DFT results

AuAl2 (purple plague) (space group Fm-3m), free-standing [100] nanowire (d = 1.17 nm), 36-atom Al24Au12 repeat unit, axial transport at 300 K / DFT (r2SCAN) (remark: not checked against measurements; partly reconstructed from the ideal cut) / ballistic Landauer conductance at μ − E_F = -0.2 eV: 7.32 G₀ / ballistic Landauer conductance at μ − E_F = -0.1 eV: 8.84 G₀ / ballistic Landauer conductance at μ − E_F = +0.1 eV: 6.69 G₀ / ballistic Landauer conductance at μ − E_F = +0.2 eV: 6.32 G₀
Al(CH3)2ClF* → Al(CH3)ClF* + CH3* step on Al-terminated D0₂₃ ZrAl3(110) / harmonic transition-state theory on rev-vdW-DF2 (remark: this method missed its lab check on barriers) / base-10 logarithm of the forward reaction rate constant in s⁻¹ at 200 °C: 2.2 / base-10 logarithm of the forward reaction rate constant in s⁻¹ at 300 °C: 3.8 / base-10 logarithm of the forward reaction rate constant in s⁻¹ at 400 °C: 5.0 / log10 k_b (s⁻¹ per site, unit coverages) at 300 °C: 1.9
HfAl2O5 (amorphous), one N2 molecule, static, min.-energy site, 1 cell, d(center–nearest atom) = 2.13 Å in pristine glass, min. contact d(N···Al) = 2.20 Å / r2SCAN+rVV10 (remark: a learned potential made the glass; bonds of the glass change; for the intact gas, which may also react with the glass) / highest harmonic eigenfrequency of the guest with the glass immobilised: 2520 cm⁻¹ / harmonic vibrational frequency of the guest's 2nd highest mode with the glass atoms frozen: 390 cm⁻¹ / 3rd largest harmonic wavenumber of the guest species with the host immobilized: 370 cm⁻¹ / 4th largest harmonic wavenumber of the guest species with the host immobilized: 330 cm⁻¹ / 5th largest harmonic wavenumber of the guest species with the host immobilized: 260 cm⁻¹ / 6th largest harmonic wavenumber of the guest species with the host immobilized: 160 cm⁻¹
RhAl (rhodium aluminide) (space group Pm-3m), vacancy-assisted Ti migration, substitutional on the Al site, paired with V_Al / DFT (r2SCAN) / q_Bader(Ti) at the transition state: 1.49 e / μ(Ti) at the transition state: 0 μB / relaxation volume at the saddle point: 2.7 Å^3 / shortest Ti–Rh separation in the transition-state geometry: 2.32 Å
N vacancy close to the Si3N4/Al0.25Ga0.75N interface for the two polar orientations of Al0.25Ga0.75N, Al0.25Ga0.75N(0001) metal face/a-Si3N4 interface 1, 1.2 Å into the Si3N4 / hybrid DFT (HSE06) (remark: one site in one model; shallow levels aren't counted) / stable charge state q at E_F = E_V (Al0.25Ga0.75N): 3 e / stable charge q at the Al0.25Ga0.75N conduction-band edge Fermi level position: -1 e
the reaction N2O* → NO* + N* on Ir(111) precovered with 3.1 acac per nm², 1.61 nm² cell, acac: acetylacetonate / harmonic transition-state theory on RPBE//rev-vdW-DF2 (remark: an adsorbed state may be short-lived; the layer has a lower arrangement that the search missed; the barrier may be far too high, as the path may not begin at the reactant's lowest pose; the search may have missed a lower arrangement of the layer; the reactant is unbound in this method, so this means little) / base-10 logarithm of the forward reaction rate constant in s⁻¹ at 200 °C: 5.8 / base-10 logarithm of the forward reaction rate constant in s⁻¹ at 300 °C: 7.1 / base-10 logarithm of the forward reaction rate constant in s⁻¹ at 400 °C: 8.0
the reaction AlH3Cl* → AlH2Cl* + H* on Al/Cu-terminated η2-CuAl(001) (axes b < c < a) / r2SCAN+rVV10//rev-vdW-DF2 (remark: this method puts whole depositions too far uphill) / reaction energy with each species adsorbed separately: 0.36 eV
amorphous In-Ga-Zn oxide (In:Ga:Zn = 1:4:1), 12 In atoms, defect-free, quenched sample 4 / DFT (r2SCAN) (remark: such values missed their lab check, which had only other elements; a learned potential made the glass) / absolute indium-115 quadrupolar coupling C_Q averaged over all indium atoms: 201 MHz / ⟨abs(C_Q)⟩ of ¹¹⁵In over the 3 sites with 5 In–O bonds each: 247 MHz / ⟨abs(C_Q)⟩ of ¹¹⁵In over the 9 sites with 6 In–O bonds each: 185 MHz
pristine TiN(100), one impact of a neutral 5 eV F atom, normally incident, impact parameters 1.08 Å (N, at the top) and 1.12 Å (Ti, 0.2 Å below the top), 0 K, depth zero at the highest host atom, positive inward, negative outward / r2SCAN molecular dynamics (remark: one trajectory, not a mean) / depth of the impinging particle after 1 fs of simulation time: -2.71 Å / depth of the impinging particle after 7.9 fs of simulation time: -2.08 Å / depth of the impinging particle after 14.7 fs of simulation time: -1.45 Å / depth of the impinging particle after 23.2 fs of simulation time: -0.88 Å / depth of the impinging particle after 26.2 fs of simulation time: -0.85 Å / depth of the impinging particle after 39 fs of simulation time: -1.15 Å
a-InZnO (In:Zn = 5:1), O atom (bonded to 4 In; 3.99 Å from the defect) at interstitial H (charge +1; as a hydroxyl; nearest metals In at 2.6 Å, In at 2.7 Å, In at 2.7 Å, In at 2.8 Å and In at 2.8 Å) / DFT (r2SCAN) (remark: not checked against measurements; a learned potential made the glass; without the cell's charged background, about 0.2 eV higher per unit of positive charge; with the core hole its sign may differ) / initial-state chemical shift of the O 1s binding energy from its mean in the defect-free film: -0.19 eV / O 1s binding energy shift in the initial-state approximation, relative to the same atom without the defect: -0.03 eV
Si-C bond oxidation of SiF3-CH2SiH3 (cluster model for SiC or SiCO) by aqueous H2SO5, multi-step oxidation pathway, 3 extra explicit waters, 1 mol L⁻¹ pre-associated etchant / ωB97M-V/C-PCM//B3LYP-D4 (remark: this method missed its lab check; the change with temperature is unreliable; B3LYP-D4 and ωB97M-V disagree, so the saddle may be misplaced; probably too high, as this functional overestimates saddles with a long O-O bond) / base-10 logarithm of the per-bond Eyring rate in s⁻¹ at 80 °C and a pre-associated etchant concentration of 1 mol L⁻¹: -13.6 / base-10 logarithm of the per-bond Eyring rate in s⁻¹ at 130 °C and a pre-associated etchant concentration of 1 mol L⁻¹: -11.6
the sublimation 1/2 Ti2(dmap)2(OiPr)6(s) → TiC14H33NO4(g), molecular crystal, space group P-1, 2 formula units per primitive cell, hypothetical packing copied from the Zr analogue, an ordered model of a disordered crystal / rev-vdW-DF2 (remark: this method missed its lab check on differences between like compounds; the molecule's bonding changes as it leaves the crystal; this functional's sublimation energies depend on the pseudopotentials) / sublimation energy excluding zero-point and thermal contributions: 94.5 kJ mol⁻¹ / Δ_subH at 298 K (approximated by static Δ_subE − 2RT): 89.5 kJ mol⁻¹
Li and Ga co-doped wurtzite ZnO (16.7% and 16.7% of cation sites, respectively), zero pressure, one Zn32Li8Ga8O48 SQS / hybrid DFT (HSE06) (remark: the same calculation in r2SCAN+rVV10 missed its lab check) / basal-plane high-frequency permittivity ε_∞,11, 3 ∥ c: 3.51 / ε_∞ parallel to c: 3.57
C on O's site with added F near the interface of amorphous HfO2 on amorphous InGaZnO4, 6.1 Å into the amorphous InGaZnO4 from interface 1 / hybrid DFT (HSE06) (remark: one site in one model; includes a wider rearrangement of the stack; an unsure charge correction; not checked against measurements) / energy to release F to an interstitial site 5.0 Å into amorphous InGaZnO4, Fermi level at the VBM of amorphous InGaZnO4: 0.98 eV / energy to release F to an interstitial site 5.0 Å into amorphous InGaZnO4, Fermi level at mid-gap of amorphous InGaZnO4: 0.98 eV / E_b(F) referenced to F interstitial 5.0 Å inside a-InGaZnO4, bound > 0, E_F = E_C of a-InGaZnO4: 0.98 eV
Ni solute at the (11-24)[1-100] symmetrical tilt grain boundary in hcp Ru, A = 0.65 nm² per solute / DFT (r2SCAN) (remark: only its sign was checked against measurements; the host has moments that may be an artifact) / Rice-Wang change in cleavage work per impurity atom (negative when embrittling), impurity at its minimum-energy site on either cleaved surface: -0.53 eV / work of separation with solute minus that without, per area (solute at the most stable site of either fracture surface): -0.13 J m-2
(101) face of α-cristobalite (SiO2) bearing 4.9 single silanols (≡Si–OH) per square nanometre, reaction Ta-O-H* + AlMe3 → Ta-O-AlMe2* + CH4 (next cycle's ligand exchange; following O-H* + TaCl5 → O-TaCl4* + HCl and then O-TaCl4* + H2O → O-TaCl3(OH)* + HCl and then O-TaCl3(OH)* + H2O → O-TaCl2(OH)2* + HCl and then O-TaCl2(OH)2* + H2O → O-TaCl(OH)3* + HCl and then O-TaCl(OH)3* + H2O → O-Ta(OH)4* + HCl; the grafted Ta is bonded to one O and one OH of the surface), 1.63 nm² supercell / transition-state theory on HSE06-D3(BJ)//r2SCAN+rVV10 (remark: r2SCAN+rVV10 missed its lab check on barriers) / log10 of the first-order rate constant in s⁻¹ for barrier crossing from the adsorbed state at 100 °C: 4.3 / log10 of the first-order rate constant in s⁻¹ for barrier crossing from the adsorbed state at 200 °C: 6.4 / log10 of the first-order rate constant in s⁻¹ for barrier crossing from the adsorbed state at 300 °C: 7.7 / log10 of the first-order rate constant in s⁻¹ for barrier crossing from the adsorbed state at 400 °C: 8.6
(0001) LaF3, ligand transfer F* + Al(CH3)3 → CH3* + AlF(CH3)2, which hands CH3 to a top La atom (originally bonded to 9 F; already with 2 CH3 in place of as many F), 1.33 nm² surface cell / rev-vdW-DF2//r2SCAN+rVV10 (remark: not checked against measurements) / adsorption energy before reaction (negative if bound): -1.28 eV / energy of the adsorbed product state with respect to the separated reactants: -0.06 eV
(Sc, H)-codoped ZrO2 in the antipolar Pbca structure (6.25% cation and 3.12% anion substitution, respectively), zero pressure, one Zr30Sc2O62H2 SQS / HSE06 on r2SCAN+rVV10 geometries (remark: not checked against measurements) / HOMO offset relative to the polar orthorhombic Pca2_1 phase, with levels aligned at the anions: -0.08 eV / conduction-band-minimum shift from the polar Pca21 phase's value, anion-aligned: -0.17 eV
solid CdF2 (space group Fm-3m), etch reaction CdF2(s) + HCOOH(g) → CdF(HCOO)(g) + HF(g) / RPBE//r2SCAN+rVV10 (remark: only r2SCAN+rVV10 has a lab check's verdict) / energy change of the overall reaction per etched atom: 1.31 eV
the reaction Al(CH2CHCH2)(C2H5)2* → Al(C2H5)2* + CH2CHCH2* on Al-terminated NiAl(100) / r2SCAN+rVV10//rev-vdW-DF2 (remark: the same calculation in rev-vdW-DF2 missed its lab check; the top lies below the separated reactants or products) / forward activation barrier from the adsorbed reactant: -0.02 eV / transition-state energy relative to the gas-phase reactant: -2.94 eV
amorphous In-Zn oxide (In:Zn = 1:5), O atom (bonded to 1 In and 3 Zn; 3.55 Å from the defect) at interstitial H (charge -1; as a hydroxyl; nearest metals Zn at 2.4 Å, Zn at 2.4 Å, Zn at 2.5 Å, Zn at 2.6 Å and Zn at 2.6 Å) / DFT (r2SCAN) (remark: not checked against measurements; a learned potential made the glass; it may ionize in a larger cell; metals trap two of the electrons, and in HSE06 such forms are almost never as stable as charge +1; includes a lasting rearrangement of the glass; without the cell's charged background, about 0.2 eV higher per unit of positive charge; with the core hole its sign may differ) / initial-state chemical shift of the O 1s binding energy from its mean in the defect-free film: 0.03 eV / O 1s binding energy shift in the initial-state approximation, relative to the same atom without the defect: -0.06 eV
Ga7AlAs8 (space group F-43m), Mo on Al's site, an ordered alloy / hybrid DFT (HSE06) (remark: spin-orbit coupling matters here, and is left out; less sure for a partly filled d or f shell; a charge may not be stable) / ε(1+/0) − E_v: 0.95 eV / E_c − ε(1+/0): 0.53 eV / ε(0/1-) − E_v: 1.18 eV / E_c − ε(0/1-): 0.30 eV
Cl transfer from adsorbed SiCl3CH3 to the Si/Ti-terminated C54-TiSi2(131) surface (unit cell with a < b < c) to give SiCl2CH3* and Cl* / rev-vdW-DF2 (remark: this method missed its lab check) / forward activation barrier from the adsorbed reactant: 0.24 eV / transition-state energy relative to the gas-phase reactant: -0.71 eV
initially bare monoclinic HfO2(-111), then modified (O replaced by S: 5.3 per nm²), recoil ejection of HfS3 from the surface, kick along the outward normal to the group HfS3 as a whole with ligands that it shared with its neighbours, which has 3 Hf-O and 5 S-Hf bonds to the surface and whose Hf lies 1.44 Å below the highest atom, 1.31 nm² cell at 0 K / r2SCAN molecular dynamics (remark: not checked against measurements) / estimated final outward KE of escaped HfS2 following a recoil of 17.5 eV: 0.76 eV / estimated final outward KE of escaped HfS2 following a recoil of 24.65 eV: 8.5 eV